First-principles data

rev-vdW-DF2//r2SCAN+rVV10 gives the reaction O-BEt2* + O3 → O-BEt(OOOEt)* (oxidant's insertion; following O-H* + BEt3 → O-BEt2* + C2H6; the grafted B is bonded to one O of the surface) on hydroxylated (101) surface of α-cristobalite SiO2, 4.9 OH nm⁻², all single silanols (1.63 nm² supercell) (remark: not checked against measurements; a state may be no true minimum; an electron probably moves on adsorption; the surface has already gained unpaired spins) an adsorption energy before reaction (negative if bound) of -0.80 eV.
harmonic transition-state theory on rev-vdW-DF2 predicts that the reaction H2O2* → 2 OH* on Mo(110) precovered with 2.9 (CH3)3CN per nm² (1.75 nm² cell) (remark: this method missed its lab check on clean surfaces' barriers; no saddle, as the path falls straight to the products; may be too fast, as any rise to the separated fragments isn't counted; a reactant or product has no intact minimum) has a log10 of the backward rate constant in s⁻¹ (300 °C, per site at unit coverages) of -33.0.
LC-ωPBE-D3(BJ)/SMD//B3LYP-D4 predicts that the aqueous cleavage of the B-N bond of B(NH2)2-NHB(NH2)2 (a cluster model of boron nitride) by HF2⁻ (3 further explicit waters, etchant at 1 mol/L, associative path) (remark: this method missed its lab check) has a Gibbs energy of the reactant complex relative to the separated reactants (25 °C) of 33.8 kJ/mol, a Gibbs energy of the first transition state relative to the separated reactants (B-F forms, 25 °C) of 63.2 kJ/mol, a Gibbs energy of the first intermediate relative to the separated reactants (adduct, 25 °C) of 1.9 kJ/mol, a Gibbs energy of the second intermediate relative to the separated reactants (adduct, 25 °C) of 50.3 kJ/mol, a Gibbs energy of the third intermediate relative to the separated reactants (adduct, 25 °C) of 30.7 kJ/mol and a Gibbs energy of the fourth transition state relative to the separated reactants (B-N breaks, 25 °C) of 51.5 kJ/mol.
PBEsol on r2SCAN geometries predicts that substitutional silicon on an tantalum site in a-Ta40W35Si25 (averaged over the different sites) (remark: not checked against measurements; a learned potential made the glass; only 2 sites gave a value) has a substitution energy (against bulk Si and bulk Ta) of 0.65 eV.
DFT (r2SCAN) gives an O self-interstitial neighboring Si at the La position in hexagonal lanthana (space group P-3m1, No. 164) (charge -1, at a 4-fold site of O, C1 but nearly Cs symmetry, local vibrational mode: the 2nd highest of 5) (remark: its lab check passed, but had no case like this; the structure may be metastable in r2SCAN) an isotope shift of the harmonic wavenumber (³⁰Si in place of ²⁸Si at the defect's Si) of -11.9 cm-1.
DFT-PBEsol gives the band of the O-H stretch of weakly hydrogen-bonded OH bonded to Ga (one mode per cell) at the reacting site before the step O-H* + MoO2Cl2 → O-MoO2Cl* + HCl on OH-terminated amorphous InGaZnO4 (6.9 OH nm⁻²) (1.2 nm² surface cell) (remark: not checked against measurements; one small patch, and a learned potential made the glass; rough, from few k-points) an infrared intensity (per cell, summed over both in-plane directions) of 430 km/mol.
PBEsol ΔSCF on r2SCAN+rVV10 geometries gives a C atom (in C9H21O3Ti; bonded to 3 H and C; one of 6 alike) of the adsorbed product of the step O-H* + Ti(OiPr)4 → O-Ti(OiPr)3* + iPrOH on chlorinated α-Al2O3 (0001), terminal Cl at 5.1 nm⁻², bridging OH at 5.1 nm⁻² (at a coverage of 0.73/nm²) (remark: its lab check passed, but had no case like this; the product may have lower forms) a core-level C 1s binding energy (from the vacuum level of the adsorbate-free surface, calibrated to one measured line) of 291.10 eV.
r2SCAN with HSE06 band edges predicts that Au on B's site in cubic BAs (space group F-43m) has a highest stable charge of 1 e.
r2SCAN+rVV10 predicts that an N atom (bonded to 2 C and Hf, and to Ta of the surface; N-C 1.47 Å, N-Hf 2.12 Å, N-surface Ta 2.35 Å) of intact adsorbed Hf(NMe2)4 on clean, distorted cubic TaN(100) surface (at a coverage of 0.65/nm²) (remark: the thin slab distorts; the surface is metastable, as it has a lower form) has a height above the adsorbate-free surface's top heavy atom of 1.7 Å.
r2SCAN+rVV10 predicts that the reaction Si-H + NH3 → Si-NH2 + H2 of one molecule with one Si-H bond in H12Si108 model of a-Si:H with 10% H (at one 1.51 Å bond picked for a low product, with the attacked Si bonded to 1 H and 3 Si, and the leaving H to 1 Si, at the transition state) (remark: a learned potential made the glass; the highest of 2 saddles) has an imaginary wavenumber with the rest of the glass held still of 1244 cm-1, a distance from the attacked Si to the leaving H of 2.98 Å, a distance from the attacked Si to the molecule's N of 1.82 Å, a distance from the molecule's N to the transferred H of 1.27 Å and a distance from the leaving H to the transferred H of 1.10 Å.
r2SCAN molecular dynamics gives one impact of a neutral 25 eV Kr atom on Cl-terminated Si(100)-(2×1) (one Cl per dimer atom) (θ = 0°, impact point 0.1 Å from the uppermost Si atom, impact parameter 0.75 Å to an Cl at +1.9 Å and 0.10 Å to an Si at 0 Å relative to the top, T_s = 0 K, depth positive below the highest host atom, negative above) (remark: one trajectory, not a mean) a distance from the projectile to its nearest atom (at 1.3 fs) of 3.83 Å, a distance from the projectile to its nearest atom (at 9.8 fs) of 3.20 Å, a distance from the projectile to its nearest atom (at 18.5 fs) of 2.58 Å, a distance from the projectile to its nearest atom (at 27.4 fs) of 2.06 Å, a distance from the projectile to its nearest atom (at 33.6 fs) of 1.92 Å and a distance from the projectile to its nearest atom (at 40.3 fs) of 2.08 Å.
transition-state theory on RPBE//r2SCAN+rVV10 predicts that the reaction F* + H* → HF (ligand's removal by adsorbed hydrogen; following HF → F* + H*) on clean cobalt (0001) surface (0.84 nm² supercell) (remark: not checked against measurements) has a log10 of the rate constant of crossing the barrier in s⁻¹ (100 °C) of -0.3, a log10 of the rate constant of crossing the barrier in s⁻¹ (200 °C) of 2.8, a log10 of the rate constant of crossing the barrier in s⁻¹ (300 °C) of 4.8 and a log10 of the rate constant of crossing the barrier in s⁻¹ (400 °C) of 6.2.
ωB97M-V/SMD//B3LYP-D4 predicts that the aqueous oxidation of the Si-Si bond of Si(SiH3)3-SiH3 (a cluster model of silicon) by H2SO5 (3 further explicit waters, etchant at 1 mol/L, its parts already together, one-step oxidation) (remark: this method missed its lab check) has an electronic energy of the reactant complex relative to the separated reactants of -24.0 kJ/mol, an electronic energy of the transition state relative to the separated reactants (2 Si-O bonds form, Si-Si breaks, O-O breaks and 2 H transfers) of 82.4 kJ/mol and an electronic energy of the product complex relative to the separated reactants of -505.2 kJ/mol.
DFT (r2SCAN) predicts that an O atom (bonded to 1 In and 2 Ga; to 2 In and 2 Ga without the defect; 3.75 Å from the defect) at an O vacancy holding one H (charge +1; as H on metal; the missing O was bonded to 1 In and 2 Ga; nearest metals Ga at 1.8 Å, In at 2.3 Å, Ga at 3.0 Å, Ga at 3.6 Å and Ga at 3.7 Å) in amorphous ternary oxide containing indium and gallium in a mole ratio of 1 to 5 (remark: not checked against measurements; a learned potential made the glass; includes a lasting rearrangement of the glass; without the cell's charged background, about 0.2 eV higher per unit of positive charge; with the core hole its sign may differ) has an initial-state O 1s binding-energy shift (relative to its element's mean in the defect-free film) of -0.64 eV and an initial-state O 1s binding-energy shift (relative to the same atom without the defect) of -0.51 eV.
r2SCAN+rVV10 predicts that a missing sulfur atom with 2 added hydrogen atoms near the monolayer-MoS2/amorphous-SiO2 interface (1.5 Å from interface 1 in monolayer MoS2) (remark: one site in one model; the same calculation in HSE06 missed its lab check) has a transition level above valence band of monolayer MoS2 (+2/+1) of 0.25 eV, a transition level above valence band of monolayer MoS2 (+1/0) of 0.48 eV and a transition level above valence band of monolayer MoS2 (0/-1) of 1.31 eV.
r2SCAN+rVV10 gives the etch step (*NH)2(*O)SiF + HF(g) + HF(g) → (*NH)(*O)SiF2 + *NH2 + HF(g) (HF breaking the Si-N back bond, with a second HF as the proton's relay) on amorphous Si2N2O with 1.7 NH2, 3.4 OH and 3.4 NH per nm² (at the Si that starts bonded to F at 1.59, O at 1.64, N at 1.69 and N at 1.71 Å, whose 1.71 Å bond breaks, 1.18 nm² cell) (remark: its edge-sharing tetrahedra may be unusually reactive; one patch of a glass that a learned potential made; one site of one small amorphous model; the surface is metastable, as it has a lower form) a zero-point correction to the reaction energy (from the separated reactants to the separated products) of 0.11 eV.
PBEsol on HSE06 geometries predicts that a P antisite on the In site neighboring N at the P position in indium phosphide (charge +1, spin 1/2, about C3v symmetry, nucleus: N with 3 In at 2.21 Å, part of the defect and with the most spin) (remark: this charge is never the stable one) has an isotropic ¹⁴N hyperfine coupling a of 23.7 MHz, an axial ¹⁴N hyperfine coupling b (A∥ = a + 2b) of 28.5 MHz, a quadrupole coupling eQVzz/h of ¹⁴N of 1.24 MHz and a net spin on the atom (in its Voronoi cell) of 0.664 electrons.
HISS predicts that an interstitial N atom in monoclinic zirconium dioxide (total spin moment of 1 μB in the -2 charge state and 0 μB in the -3 charge state) (remark: one charge is never the lowest (negative U); the carrier changes its orbital on the way; such barriers missed their lab check, and real ones can be far lower) has a classical capture barrier from the configuration-coordinate curves (electron capture at charge -2) of 0.15 eV and a Marcus capture barrier (electron capture at charge -2) of 0.06 eV.
DFT (r2SCAN) gives a free-standing 1.13 nm thick (11-20) film of MoP (space group P-6m2) (7 atomic layers, with 5.6 N atoms/nm² adsorbed in an ordered layer on the top face) (remark: magnetic here, unlike the bulk, perhaps spuriously) a relaxed interlayer spacing (layers 1 and 2 from the top) of 1.693 Å, a relaxed interlayer spacing (layers 2 and 3 from the top) of 1.648 Å and a relaxed interlayer spacing (layers 3 and 4 from the top) of 1.616 Å.
r2SCAN+rVV10 gives the band of the symmetric Si-N stretch of NH bonded to two Si (mixed with the symmetric Si-C stretch of CH3 bonded to Si; rock of CH3 bonded to Si; one mode per cell) at the reacting site after the step N-H* + SiMe2(NMe2)2 → N-SiMe2(NMe2)* + HNMe2 on β-Si3N4(0001) surface terminated with 6.0 NH2 and 6.0 NH per nm² (1.5 nm² surface cell) (remark: the product may have lower forms) a mean length of the stretching bonds of 1.718 Å and a Cartesian force constant between the bond's two atoms (along the bond) of 19.7 eV/Å².
hybrid DFT (HSE06) gives Li at the Ga position neighboring Be at the Ga position in β-gallium(III) oxide (charge 0, spin 1/2, on the Ga site with 4 O at a mean 1.84 Å and the Ga site with 4 O at a mean 1.84 Å, about C1 symmetry, nucleus: O with 2 Ga at 1.87 to 1.96 Å and 1 Li at 1.93 Å, with the most spin) a principal ¹⁷O hyperfine value (smallest in size) of 25.2 MHz, a principal ¹⁷O hyperfine value (middle in size) of 27.0 MHz, a principal ¹⁷O hyperfine value (largest in size) of -284 MHz and a core-polarization part of the isotropic ¹⁷O hyperfine coupling of 88.3 MHz.
PBEsol ΔSCF on r2SCAN geometries gives a N vacancy defect neighboring Sc at the Al position in aluminum nitride (charge +1, atom: N with 3 Al at 1.87 to 1.88 Å and 1 Sc at 2.02 Å, 2.0 Å from the defect) (remark: such values missed their lab check) a core-level N 1s binding-energy shift (relative to the perfect crystal) of 0.16 eV.
LAK on r2SCAN geometries predicts that sulfur-doped AlP (F-43m) with a dopant concentration of 7.6×10²⁰ atoms/cm³ (3.12% of the phosphorus replaced) (neutral dopants in a periodic supercell, undoped r2SCAN lattice parameters, without SOC) (remark: not checked against measurements) has a Fermi level above the conduction band edge (undoped host with as many electrons in jellium) of 0.324 eV.
ωB97M-V//ωB97X-D3(BJ) gives the gas-phase proton-transfer reaction Rh(CH2CHCH2)(CO)2 + CH3CH2OH → Rh(CH3CH2O)(CO)2 + CH3CHCH2 a Eckart tunneling factor at the highest transition state (100 °C) of 1, a Eckart tunneling factor at the highest transition state (200 °C) of 1, a Eckart tunneling factor at the highest transition state (300 °C) of 1 and a Eckart tunneling factor at the highest transition state (400 °C) of 1.
r2SCAN with semicore states predicts that a Zn atom (bonded to 4 O at 1.87 to 2.09 Å) (the lower in coupling of 2 such) in amorphous ternary oxide containing gallium and zinc in a mole ratio of 1 to 2 (non-defective cell, melt-quench realization 3) (remark: such values missed their lab check; a learned potential made the glass; the sign means little, as η is near 1) has a quadrupole coupling C_Q of ⁶⁷Zn of 21.5 MHz.
DFT (r2SCAN) predicts that aluminum antimonide (space group F-43m, No. 216) ((111)[1-10] shear loading, all other σ_ij = 0) has a shear modulus (at small strain) of 26.9 GPa.
LC-ωPBE-D3(BJ)/SMD//B3LYP-D4 gives the aqueous cleavage of the Si-O bond of Si(OH)3-OSi(OH)3 (a cluster model of SiO2) by HF (4 further explicit waters, etchant at 1 mol/L, an alternative to the lowest path found, associative path) (remark: this method missed its lab check) a Gibbs energy barrier at 25 °C (largest rise from the reactants or any minimum reached first) of 67.9 kJ/mol.
rev-vdW-DF2 predicts that an ordered monolayer of the thiol C11H25NS (R-SH → RS* + ½ H2, R = 11-aminoundecyl) on pristine (100) facet of Cu (areal density 3.94 nm⁻², 1-molecule supercell) (remark: not checked against measurements; without the metal adatoms that real thiolates bind) has a reaction energy per molecule (from the uncoated surface and the gas, negative if favourable) of -2.40 eV and a reaction energy per area (from the uncoated surface and the gas, negative if favourable) of -9.5 eV/nm².
rev-vdW-DF2 gives a bilayer of MoSiGeN4 (N-Ge-N-Mo-N-Si-N from the bottom) on MoSiGeN4 (N-Si-N-Mo-N-Ge-N from the bottom) midway between AbBcBbA BaAcAaB and AbBcBbA CbBaBbC stacking (stacking listed bottom to top, anions in uppercase) (remark: not checked against measurements) an energy relative to AbBcBbA BaAcAaB stacking of 27.12 meV per unit cell and an interlayer spacing between the facing atomic planes of 2.989 Å.
rev-vdW-DF2 gives an ordered monolayer of the phosphonic acid C11H23O3P (R-PO(OH)2 → RPO3H* + ½ H2, R = undec-10-enyl) on bare Ir(111) (3.93 molecules per nm², 1 per cell) (remark: not checked against measurements) a work function of the uncoated surface of 5.78 eV.
RPBE//r2SCAN+rVV10 predicts that initially bare 4H-SiC(11-20), after adsorbing 7.5 O per nm² (1.07 nm² cell) (remark: a rebuilt layer, which a real surface needn't reach; r2SCAN+rVV10 missed its lab check on level shifts) has a shift of the vacuum level from the unmodified surface (against the potential deep in the slab) of 0.47 eV.
r2SCAN on HSE06 geometries gives Mg on Ga's site next to Zn on Ga's site in wurtzite GaN (space group P63mc) (charge -1, spin 1/2, about C1 symmetry, nucleus: Zn with 4 N at 1.99 to 2.06 Å, part of the defect, 2.06 Å from the atom with the most spin) (remark: the isotropic part lacks core polarization) an isotropic ⁶⁷Zn hyperfine coupling a of -38.8 MHz and an axial ⁶⁷Zn hyperfine coupling b (A∥ = a + 2b) of 6.59 MHz.